First-principles data

BaRhTeO6 (P312) / hybrid DFT (HSE06) / net magnetic moment μ 0.11 μB per atom
FeCu2Al4 (I4/mmm, tetragonal) / DFT (r2SCAN) / average volume per atom 13.7 Å³ per atom
TlAlI4 (P21/c, monoclinic), substitutional Se on the I site (site 1 of 4), 1 out of 16 / DFT (r2SCAN) / calculated largest energy gap near the Fermi level 3.170 eV / calculated HOMO-LUMO energy gap ΔE_HL 0.470 eV
MgZn3Se4 (P-43m), Te substituting for Se, 1 in 16 / DD-RSH-CAM / calculated largest energy gap near the Fermi level 3.093 eV / calculated HOMO-LUMO energy gap ΔE_HL 3.093 eV
NbWRh2Ni4 (Cmmm, orthorhombic) / mBEEF (remark: doubtful: it includes the strain energy of another functional's geometry) / mixing energy relative to WRhNi2 and NbRhNi2 in the P4/mmm structure 6.840 meV/atom
Ru2PtGa4 (I4/mmm) / r2SCAN+SOC / D(E) averaged from about 0.4 eV below to about 0.4 eV above E_F 0.377 states/eV per atom
Mo2Si (P-31m, trigonal) / PBEsol+DMFT / maximum long-time d-shell magnetic moment in the paramagnetic phase 0.072 μB / max. d-shell μ_inst 1.762 μB / quasiparticle mass renormalization 1.114
Cr2Rh3Zn (1 0 1) (P4/mmm, tetragonal), film thickness 5.7 Å / HSE12s (remark: doubtful) / vacuum work function 4.05 eV